Calculated properties

When TiHfC2 (P4/mmm) is calculated with revTPSS, the D(E) averaged from about 0.2 eV below to about 0.2 eV above E_F is 0.146 states/eV per atom.